Calculated properties

Ag3CuBa2O4 (C2/m, #12) by rev-vdW-DF2 => calculated energy gap 1.69 eV